CaBe2Ge2 (P4/nmm) (r2SCAN structure) was studied in r²SCAN, where its ρλ along the a axis at constant λ equals 15.0 ×10⁻¹⁶ Ω m², its (ρ₀λ)_c, constant mean free path equals 124 ×10⁻¹⁶ Ω m² and its constant-mean-free-path ρλ (harmonic mean over the three principal axes) equals 21.3 ×10⁻¹⁶ Ω m².